Computed values

Within LDA, AlN in the flat-layer P6_3/mmc-type hexagonal structure (planarity imposed), with Zn on 16.7% and Zr on 16.7% of cation sites (lattice-matched in plane to wurtzite (0001), biaxially strained by +3%, one SQS supercell (Al32Zn8Zr8N48)) (remark: not checked against measurements) is found to have a total energy relative to the wurtzite-structure film of 120.0 meV per formula unit.